Simulation summary

At the DFT (r2SCAN) level, orthorhombic MoTa in Cmmm, #65 shows a shear modulus G of 78 GPa and a Young's modulus E of 211 GPa.
At the the Boltzmann equation for a metal (r2SCAN, scaled by Ziman's formula, with PBEsol's spin-orbit correction) level, orthorhombic IrSiZr in Pnma, #62 shows an electrical resistivity due to phonon scattering at 77 K in the Ziman approximation, using r2SCAN with any correction for spin-orbit interaction of 17.32 uOhm cm.